rev-vdW-DF2 gives the N in-diffusion saddle point for the Al termination of Al$_{3}$Ti(110) (10.0 N/nm² (7/cell), weakest-bound adatom, surface ↔ subsurface (≤ 2.15 Å deep), most stable site of each, rest on the surface) (remark: the layer reconstructs the surface, and other reconstructions may be lower; the highest saddle may be that of a move along the surface; the saddle leads to a state with a displaced host atom) a lower frequency of the two N modes orthogonal to the reaction coordinate in a rigid host of 262 1/cm and a N vibrational frequency (higher of two transverse modes, frozen lattice) of 816 1/cm.
PBEsol ΔSCF on r²SCAN+rVV10 geometries gives a surface Si atom (bonded to 3 Si, and to O of the adsorbate; 2.4 Å below the adsorbate-free surface's top heavy atom) beside reacted MoO2Cl2 (split into Cl2MoO (on O) and O (on Si)) on silicon (111) surface with one OH bonded to every outermost atom (coverage 0.87 × 10¹⁴ cm⁻²) (remark: its lab check passed, but had no case like this; an idealized termination; other products may be lower) a binding energy E$_{b}$ of the silicon 2p3/2 level with respect to the vacuum level of the surface without adsorbates (calibrated to one measured line) of 104.40 eV and a binding energy offset of the silicon 2p3/2 photoemission peak from the substrate's own peak of 0.65 eV.
r²SCAN on r²SCAN+rVV10 geometries gives a C atom (bonded to H, 2 C and Ir; one of 5 alike) of intact adsorbed (1,3-cyclohexadiene)(methylcyclopentadienyl)iridium on bare Cu(111) (coverage 0.67 per nm²) (remark: partly dissociated, with a bond stretched by over 18%) an atoms-in-molecules (AIM) charge on C in the ground state of -0.08 e, a Bader charge on C in the core-hole state, including the charge of the hole of -1.12 e, a Bader electron gain ΔN of the adsorbate in response to core ionization (overestimates the transferred charge) of 0.85 and a spread of initial-state C 1s binding-energy shifts over like sites (maximum minus minimum) of 0.57 eV.
harmonic transition-state theory on r²SCAN+rVV10//rev-vdW-DF2 gives SiH$_{2}$Cl$_{2}$* → SiH$_{2}$Cl* + Cl* over Si-terminated CoSi$_{2}$(111) in the presence of 1.3 iPr-amd per nm² (1.49 nm² cell, iPr-amd: N,N'-diisopropylacetamidinate) (remark: the same calculation in rev-vdW-DF2 missed its lab check on clean surfaces' barriers) a log10 of the forward rate constant in s⁻¹ at 200 °C of 2.1, a log10 of the forward rate constant in s⁻¹ at 300 °C of 3.8, a log10 of the forward rate constant in s⁻¹ at 400 °C of 5.0, a log₁₀(k_−1/s⁻¹), reverse step, per site with θ = 1 for each reacting adsorbate, T = 300 °C of -5.3 and a log10 of the reactive sticking coefficient at 300 °C, neglecting site blocking by the layer of -9.0.